Computed values

With r2SCAN + defect scattering theory, we obtain for AlAu in P2₁/m, monoclinic (cell with β = 92°) (remark: not checked against measurements; this defect holds the excess only above a site fraction of about 4e-04 at 400 °C) a residual resistivity per at.% of excess Au (dilute limit, with Au on Al's site as the compensating defect, at the 2e Al site whose nearest neighbor is Au at 2.61 Å) of 8.87 μΩ cm.